polar orthorhombic (Pca21) ZrO2 with Zn on 3.12% of the cation sites and compensating vacancies on 1.56% of the O sites ((111) film at 0% biaxial strain, one quasi-random Zr31ZnO63 cell, uniform polarization reversal with the polar and spacer layers swapping roles) was studied in PBEsol (remark: not checked against measurements), where its switching barrier equals 38.8 meV per formula unit, its energy of the reversed state relative to the start, with the dopants left in place equals 19.3 meV per formula unit and its spontaneous polarization (half the charge switched along c) equals 49.9 μC/cm².

polar orthorhombic (space group No. 29) HfO₂ co-substituted with Al (3.12% of cation sites) and Y (3.12% of cation sites) plus compensating O-site vacancies (1.56% of O sites) (stress-free, one quasi-random Hf30AlYO63 cell, uniform polarization reversal with the polar and spacer layers swapping roles) was studied in PBEsol (remark: not checked against measurements; another path to the same state is lower), where its switching barrier equals 81.5 meV per formula unit.

Within r2SCAN, Cd-doped wurtzite ZnO with Cd on 25% of cation sites ((0001) film at -1% biaxial strain, one quasi-random Zn36Cd12O48 cell, lowest unconstrained path found for polarization reversal in 48 formula units) (remark: not checked against measurements) is found to have a switching barrier of 60.0 meV per formula unit.

magnesium- and germanium-codoped wurtzite AlN, with 12.5% and 12.5% of cation sites occupied, respectively (stress-free, one quasi-random Al36Mg6Ge6N48 cell, uniform polarization reversal through the layered hexagonal structure) was studied in PBEsol (remark: not checked against measurements), where its switching barrier equals 203.2 meV per formula unit, its energy of the reversed state relative to the start, with the dopants left in place equals -3.3 meV per formula unit and its spontaneous polarization (half the charge switched along c) equals 132.1 μC/cm².

Pca2₁ Hf₀.₅Zr₀.₅O₂:C (1.56% anion-site substitution, 1.56% of O sites vacant for charge compensation) (stress-free, one quasi-random Hf16Zr16CO62 cell, uniform polarization reversal with the polar and spacer layers swapping roles) was studied in PBEsol (remark: not checked against measurements), where its switching barrier equals 44.7 meV per formula unit, its energy of the reversed state relative to the start, with the dopants left in place equals 16.4 meV per formula unit and its spontaneous polarization (half the charge switched along c) equals 49.6 μC/cm².

Within r2SCAN+rVV10, wurtzite GaN with Mg on 16.7% of the cation sites and Si on 16.7% of the cation sites ((0001) film at 0% biaxial strain, one quasi-random Ga32Mg8Si8N48 cell, lowest unconstrained path found for polarization reversal in 48 formula units) (remark: not checked against measurements) is found to have a switching barrier of 101.2 meV per formula unit.

Within r2SCAN, polar orthorhombic (Pca21) Hf0.5Zr0.5O2 with Ce on 12.5% of the cation sites ((111) film at 0% biaxial strain, one quasi-random Hf14Zr14Ce4O64 cell, uniform polarization reversal through the tetragonal structure) (remark: not checked against measurements) is found to have a switching barrier of 42.7 meV per formula unit, an energy of the reversed state relative to the start, with the dopants left in place of 3.4 meV per formula unit and a spontaneous polarization (half the charge switched along c) of 46.4 μC/cm².

HfO₂:Gd (Pca2₁, 6.25% cation-site substitution, 1.56% of O sites vacant for charge balance) ((001) film at -2% biaxial strain, one quasi-random Hf30Gd2O63 cell, lowest unconstrained path found for polarization reversal in 32 formula units) was studied in HSE06 on r2SCAN+rVV10 geometries (remark: not checked against measurements; the path passes a structure below both polar states), where its switching barrier equals 30.9 meV per formula unit.

calcium- and silicon-codoped wurtzite AlN, with 16.7% and 16.7% of cation sites occupied, respectively ((0001) film at -1% biaxial strain, one quasi-random Al32Ca8Si8N48 cell, uniform polarization reversal through the layered hexagonal structure) was studied in PBEsol (remark: not checked against measurements), where its switching barrier equals 497.3 meV per formula unit, its energy of the reversed state relative to the start, with the dopants left in place equals -8.7 meV per formula unit and its spontaneous polarization (half the charge switched along c) equals 131.3 μC/cm².

Y-doped wurtzite Al₀.₆₇Sc₀.₃₃N with Y on 16.7% of cation sites ((0001) film at +2% biaxial strain, one quasi-random Al24Sc16Y8N48 cell, lowest unconstrained path found for polarization reversal in 48 formula units) was studied in HSE06 on r2SCAN+rVV10 geometries (remark: not checked against measurements), where its switching barrier equals 28.9 meV per formula unit.

Within PBEsol, La/H co-substituted polar orthorhombic Hf₀.₅Zr₀.₅O₂, La at 3.12% of the cation sublattice and H at 1.56% of the anion sublattice (stress-free, one quasi-random Zr16Hf15LaO63H cell, uniform polarization reversal through the tetragonal structure) (remark: not checked against measurements) is found to have a switching barrier of 58.8 meV per formula unit, an energy of the reversed state relative to the start, with the dopants left in place of 13.1 meV per formula unit and a spontaneous polarization (half the charge switched along c) of 51.7 μC/cm².

polar orthorhombic (Pca21) Hf0.75Zr0.25O2 with Mg on 3.12% of the cation sites and compensating vacancies on 1.56% of the O sites (stress-free, one quasi-random Hf23Zr8MgO63 cell, uniform polarization reversal with oxygen crossing the cation planes, through Pbcm) was studied in HSE06 on r2SCAN+rVV10 geometries (remark: not checked against measurements), where its switching barrier equals 177.8 meV per formula unit.

Y/F co-substituted polar orthorhombic Hf₀.₅Zr₀.₅O₂, Y at 12.5% of the cation sublattice and F at 6.25% of the anion sublattice (stress-free, one quasi-random Hf14Zr14Y4O60F4 cell, lowest unconstrained path found for polarization reversal in 32 formula units) was studied in PBEsol (remark: not checked against measurements), where its switching barrier equals 38.0 meV per formula unit.

Sc/H co-substituted polar orthorhombic HfO₂, Sc at 6.25% of the cation sublattice and H at 3.12% of the anion sublattice (stress-free, one quasi-random Hf30Sc2O62H2 cell, uniform polarization reversal with the polar and spacer layers swapping roles) was studied in HSE06 on r2SCAN+rVV10 geometries (remark: not checked against measurements; may be too low, as this method's own top may lie elsewhere; another path to the same state is lower), where its switching barrier equals 59.2 meV per formula unit.

polar orthorhombic (Pca21) HfO₂ with Ti on 12.5% of the cation sites ((111) film at 0% biaxial strain, one quasi-random Hf28Ti4O64 cell, uniform polarization reversal through the tetragonal structure) was studied in PBEsol (remark: not checked against measurements; the tetragonal structure is distorted), where its switching barrier equals 62.3 meV per formula unit, its energy of the reversed state relative to the start, with the dopants left in place equals 2.1 meV per formula unit and its spontaneous polarization (half the charge switched along c) equals 55.1 μC/cm².

Hf₀.₅Zr₀.₅O₂:Lu (Pca2₁, 6.25% cation-site substitution, 1.56% of O sites vacant for charge balance) ((111) film at -2% biaxial strain, one quasi-random Hf15Zr15Lu2O63 cell, uniform polarization reversal with oxygen crossing the cation planes, through Pbcm) was studied in LDA (remark: not checked against measurements), where its switching barrier equals 132.2 meV per formula unit, its energy of the reversed state relative to the start, with the dopants left in place equals 9.2 meV per formula unit and its spontaneous polarization (half the charge switched along c) equals 65.6 μC/cm².